Formula, Space group, Case, Functional, Remark, Result
AgAl, P4/mmm, "(100) surface, 7.1 Å film", DFT (PBEsol), doubtful, density of states within about 0.2 eV of the Fermi energy 0.399 states/eV per atom
Nb2PtSi2, P4/mbm, "neutral vacant Nb site (VNb), supercell size: 30 atoms", DFT (r2SCAN), -, mean radial displacement of the defect's first coordination shell (positive outward) -0.040 Å; displacement d_max of the most displaced host atom 0.188 Å
Ag4AlZn5(110), P4/mmm, 5.9 Å thick layer, DFT (r2SCAN), doubtful, density of states within about 0.2 eV of the Fermi energy 0.336 states/eV per atom
GeLiPtSc, F-43m, "Si-for-Ge substitution (SiGe), 1 in every 8 substituted", evGW@r2SCAN, -, theoretical largest eigenvalue gap in the neighborhood of the Fermi level 1.397 eV; theoretical gap between the highest occupied and lowest unoccupied levels 1.397 eV
MoRu2Ti3(101), P4/mmm, 11.6 Å thick layer, hybrid DFT (HSE06), -, theoretical band-gap energy 0.0 eV
CSiTi3, Pnma, -, N12, -, density of states within about 0.4 eV of the Fermi energy 0.678 states/eV per atom
BaPb2S3, P-3m1, "P substituting for S (next to 3 Ba and 3 Pb), 3.7% P", DFT (r2SCAN), -, lattice parameter along the a axis 4.337 Å; c 10.57 Å; average distance from the dopant site to its 6 nearest neighbors 3.039 Å; per-atom volume change ΔV/V0 -0.176 %
Ba2Ag6As5, I4/mmm, -, DFT (PBEsol), -, lattice parameter along the a axis 4.513 Å; c 27.83 Å; ρ 7.598 g cm⁻³; average nearest-neighbor distance 2.749 Å; shortest interatomic distance 2.520 Å
BiCaCoLa2, P2/m, "Ce-for-La substitution (CeLa), 1 in every 12 substituted", DFT (r2SCAN), -, density of states within about 0.4 eV of the Fermi energy 0.612 states/eV per atom
Ga7Te10, R32, "C-for-Ga substitution (CGa) (site 1 of 3), 1 in every 14 substituted", hybrid DFT (HSE06), -, theoretical largest eigenvalue gap in the neighborhood of the Fermi level 0.776 eV; theoretical gap between the highest occupied and lowest unoccupied levels 0.000 eV
ordered Ga0.25Al0.75P0.25As0.75, P3m1, "Ge-for-P substitution (GeP), 1 in every 4 substituted", DFT (r2SCAN), -, substitution energy E_sub 2.4 eV
Al3As4S16Sc, I-4, -, M05, -, theoretical band-gap energy 3.5 eV
AgCaLaSi3, Fmmm, "Al-for-Si substitution (AlSi) (site 1 of 2), 1 in every 12 substituted", HISS, -, density of states within about 0.4 eV of the Fermi energy 0.290 states/eV per atom
Te2V3, I4/mmm, "S-for-Te substitution (S(Te)), 1 in every 10 substituted", r2SCAN+D3(BJ), -, substitution energy E_sub -1.4 eV
In6O8TaV, Pmm2, -, vdW-DF-C09, -, formation enthalpy -1.7 eV per atom
ordered W0.5Mo0.5S0.25Te1.75, P1, "Se-for-Te substitution (SeTe) (site 6 of 7), 1 in every 14 substituted", r2SCAN+rVV10, -, lattice parameter along the a axis 3.473 Å; b-axis length 6.008 Å; c 14.53 Å; average distance from the dopant site to its 3 nearest neighbors 2.546 Å; per-atom volume change ΔV/V0 -1.027 %
Sr2Fe2OSe2F2, I4/mmm, "neutral Sr vacancy, 36-atom cell, from the pure elements", DFT (PBEsol), -, formation energy 4.9 eV
ordered Mg0.5Zn0.5Se0.75Te0.25(010), Cm, 6.3 Å thick layer, DFT (LDA), -, electron affinity (EA) 3.8 eV
Ti3N, R-3c, "(10-10) surface, 7.3 Å film", hybrid DFT (HSE06), doubtful: it includes the strain energy of another functional's geometry, γ_surf 2.5 J m-2
C2NZr6, -, "slab model of the (101) surface, ~10 Å thick ({301} of the parent tetragonal lattice), outermost C replaced by Si", hybrid DFT (HSE06), -, theoretical band-gap energy 0.0 eV
Al3BGaN5, Cm, -, MS2, doubtful, hole effective mass mh* harmonically averaged over directions 0.806 m_0
CaCdCs2I6, -, "slab model of the (10-10) surface, approx. thickness 7 Å, Br instead of the outermost I", WC, -, theoretical smallest direct gap 2.792 eV
Pd3Ni2, C2/c, "(001) surface, 8.6 Å film", DFT (PBEsol), -, work function φ 5.2 eV
barium tungstate, C2/c, "Cd-for-W substitution (CdW), 1 in every 4 substituted", hybrid DFT (HSE06), doubtful: it includes the strain energy of another functional's geometry, substitution energy E_sub 12.6 eV